DFT results

r2SCAN predicts that Np2Tc3Si4 (P21/c) has a calculated density of 9.65 g/cc, a cohesive energy (E_coh) of 5.78 eV atom⁻¹ and a density of states at the Fermi level of 0.55 per eV per atom. r2SCAN gives AlLaMgTe4 (I222, No. 23) a calculated density of 5.12 g/cc and a cohesive energy (E_coh) of 3.73 eV atom⁻¹. r2SCAN predicts that Fe4Na3O8 (C2/m, No. 12) has a calculated density of 4.19 g/cc, an energy relative to competing phases of 53 meV atom⁻¹ and a cohesive energy (E_coh) of 4.65 eV atom⁻¹. PBE gives F5FeOZr (Imma, No. 74) a calculated density of 2.91 g/cc, an energy relative to competing phases of 28 meV atom⁻¹ and a cohesive energy (E_coh) of 5.42 eV atom⁻¹. r2SCAN predicts that NaLi2BN2 (P-421m) has a calculated density of 1.90 g/cc, an energy relative to competing phases of 40 meV atom⁻¹ and a cohesive energy (E_coh) of 4.17 eV atom⁻¹. r2SCAN predicts that MgO4Ta2 (Pmma, No. 51) (NSP calculation) has a calculated density of 9.67 g/cc and a cohesive energy (E_coh) of 6.85 eV atom⁻¹. r2SCAN+rVV10 predicts that AgAuCs2 (Fm-3m, No. 225) has a calculated density of 6.13 g/cc, an energy relative to competing phases of 84 meV atom⁻¹ and a cohesive energy (E_coh) of 2.21 eV atom⁻¹. PBE predicts that In2Sc3W15 (P4/mmm, No. 123) has a calculated density of 14.78 g/cc, an energy relative to competing phases of 37 meV atom⁻¹, a cohesive energy (E_coh) of 7.21 eV atom⁻¹ and a density of states at the Fermi level of 0.50 per eV per atom. r2SCAN+rVV10 gives SbSe4SnTl3 (Cm, No. 8) a calculated density of 7.04 g/cc, an energy relative to competing phases of 64 meV atom⁻¹ and a cohesive energy (E_coh) of 3.05 eV atom⁻¹. r2SCAN predicts that F9Nb2 (C2, No. 5) has a calculated density of 3.35 g/cc, an energy relative to competing phases of 78 meV atom⁻¹ and a cohesive energy (E_coh) of 5.11 eV atom⁻¹. r2SCAN gives BaCu2MgP2 (P-3m1, No. 164) a calculated density of 5.18 g/cc, a cohesive energy (E_coh) of 3.75 eV atom⁻¹ and a density of states at the Fermi level of 0.073 per eV per atom. r2SCAN gives Na5InS4 (I222) a calculated density of 2.39 g/cc and a cohesive energy (E_coh) of 3.15 eV atom⁻¹. r2SCAN+rVV10 predicts that MnTe (P4222) has a calculated density of 5.08 g/cc, an energy relative to competing phases of 118 meV atom⁻¹ and a cohesive energy (E_coh) of 3.43 eV atom⁻¹. As measured, MnTe (P63/mmc) has a cohesive energy of 585 kJ/mol (heats of formation). As measured, MnTe (hexagonal, P63/mmc) has a density of 6 g/cm³ (298 K). r2SCAN+rVV10 gives AlCaHSi (P3m1, No. 156) a calculated density of 2.31 g/cc and a cohesive energy (E_coh) of 3.76 eV atom⁻¹. r2SCAN+rVV10 gives FGeLaMn (P4/nmm, No. 129) a calculated density of 6.42 g/cc, a cohesive energy (E_coh) of 5.16 eV atom⁻¹ and a density of states at the Fermi level of 0.05 per eV per atom. r2SCAN predicts that ZnSbF7 (Imma) has a calculated density of 3.73 g/cc, an energy relative to competing phases of -46 meV atom⁻¹ and a cohesive energy (E_coh) of 3.64 eV atom⁻¹. r2SCAN gives Ba3O8Ti3 (P-3m1, No. 164) a calculated density of 5.22 g/cc, an energy relative to competing phases of 71 meV atom⁻¹ and a cohesive energy (E_coh) of 6.26 eV atom⁻¹. r2SCAN+rVV10 gives FFeO3Te (P21/c, No. 14) a calculated density of 5.29 g/cc, an energy relative to competing phases of -24 meV atom⁻¹ and a cohesive energy (E_coh) of 4.47 eV atom⁻¹. r2SCAN predicts that As2Fe2Pd2Rb (C2/m, No. 12) has a calculated density of 6.60 g/cc, a cohesive energy (E_coh) of 3.76 eV atom⁻¹ and a density of states at the Fermi level of 0.32 per eV per atom. r2SCAN+rVV10 gives K2S3Ti (C2/c, No. 15) a calculated density of 2.37 g/cc and a cohesive energy (E_coh) of 4.27 eV atom⁻¹. r2SCAN predicts that LiSrAlF6 (P-31c) has a calculated density of 3.43 g/cc, an energy relative to competing phases of -5 meV atom⁻¹ and a cohesive energy (E_coh) of 5.23 eV atom⁻¹. Experimentally, LiSrAlF6 (P-31c) has a density of 3.45 g/cm³ (trigonal, 300 K). r2SCAN+rVV10 predicts that actinium triiodide (AcI3) (P63/m, No. 176) has a calculated density of 6.03 g/cc, an energy relative to competing phases of -307 meV atom⁻¹ and a cohesive energy (E_coh) of 3.89 eV atom⁻¹. r2SCAN gives BrInLa2Se4 (Pbam, No. 55) a calculated density of 6.15 g/cc, an energy relative to competing phases of 34 meV atom⁻¹ and a cohesive energy (E_coh) of 4.51 eV atom⁻¹. r2SCAN+rVV10 gives I4PbSr (Imma, No. 74) a calculated density of 4.93 g/cc, an energy relative to competing phases of 14 meV atom⁻¹ and a cohesive energy (E_coh) of 3.13 eV atom⁻¹. PBE predicts that LaN3Re (Pm-3m, No. 221) has a calculated density of 9.83 g/cc, an energy relative to competing phases of 7 meV atom⁻¹, a cohesive energy (E_coh) of 6.33 eV atom⁻¹ and a density of states at the Fermi level of 0.22 per eV per atom. r2SCAN predicts that IrLaTe (F-43m, No. 216) has a calculated density of 9.84 g/cc, an energy relative to competing phases of 343 meV atom⁻¹ and a cohesive energy (E_coh) of 5.40 eV atom⁻¹. r2SCAN+rVV10 gives Ca2Cl6Sn (R-3, No. 148) a calculated density of 2.69 g/cc, an energy relative to competing phases of 50 meV atom⁻¹ and a cohesive energy (E_coh) of 3.98 eV atom⁻¹. r2SCAN predicts that AsBaGeMn2 (I4mm, No. 107) has a calculated density of 5.75 g/cc, an energy relative to competing phases of 36 meV atom⁻¹, a cohesive energy (E_coh) of 3.75 eV atom⁻¹ and a density of states at the Fermi level of 0.18 per eV per atom. r2SCAN+rVV10 gives HfSTe (Cm, No. 8) a calculated density of 6.79 g/cc, an energy relative to competing phases of 19 meV atom⁻¹ and a cohesive energy (E_coh) of 5.46 eV atom⁻¹. r2SCAN gives LaLiP2Sn (P21/m, No. 11) a calculated density of 4.19 g/cc, an energy relative to competing phases of 47 meV atom⁻¹ and a cohesive energy (E_coh) of 4.04 eV atom⁻¹. r2SCAN+rVV10 gives GeMn2NiO6 (R-3, No. 148) a calculated density of 5.75 g/cc, an energy relative to competing phases of 19 meV atom⁻¹ and a cohesive energy (E_coh) of 5.17 eV atom⁻¹. r2SCAN gives lanthanum nickel carbide (LaNiC2) (I41md, No. 109) a calculated density of 6.45 g/cc, an energy relative to competing phases of 119 meV atom⁻¹, a cohesive energy (E_coh) of 6.18 eV atom⁻¹ and a density of states at the Fermi level of 0.54 per eV per atom.